Simulation summary

Formula  Space group  System  Theory  Result
orthorhombic Y₂TaPt₄Ge₃  No. 21  copper replacing platinum (Cu_Pt) (site 3 of 3), 1/12 substitution  r²SCAN  cell length a 5.836 Å; unit-cell parameter b 5.881 Å; c 10.81 Å; average bond length at the dopant site (5 nearest neighbors) 2.472 Å; volumetric strain based on volume per atom -0.834 %
Cu3Si  -  (0001) film, about 8 Å thick  PBEsol  cell length a 5.127 Å; mean nearest-neighbor separation 2.494 Å; z_max − z_min of the atomic positions 6.165 Å
monoclinic Sr₂Pd₂In₃  No. 12  cadmium replacing indium (Cd_In) (4-fold site), 1/12 substitution  r²SCAN  cell length a 11.13 Å; unit-cell parameter b 4.492 Å; c 7.889 Å; average bond length at the dopant site (4 nearest neighbors) 2.785 Å; volumetric strain based on volume per atom -0.258 %
MgCdZn4S6  R3m  Al substituting for Cd, 1 in 4  r²SCAN  cell length a 3.894 Å; c 57.37 Å; average bond length at the dopant site (4 nearest neighbors) 2.276 Å; volumetric strain based on volume per atom -0.258 %
hexagonal Ti₅Ge₃  No. 193  vanadium replacing germanium, 1/12 substitution  r²SCAN  cell length a 7.548 Å; c 5.207 Å; average bond length at the dopant site (11 nearest neighbors) 2.707 Å; volumetric strain based on volume per atom 0.223 %
layered lithium trititanate  -  -  r²SCAN  cell length a 7.535 Å; unit-cell parameter b 3.728 Å; c 9.362 Å
CdI2-type hafnium diselenide  -  manganese replacing hafnium (Mn_Hf), 1/9 substitution  r2SCAN+rVV10  cell length a 3.728 Å; c 6.211 Å; average bond length at the dopant site (6 nearest neighbors) 2.541 Å; volumetric strain based on volume per atom -1.234 %
tetragonal SrZn₃Ga  No. 107  -  r²SCAN  cell length a 4.350 Å; c 10.60 Å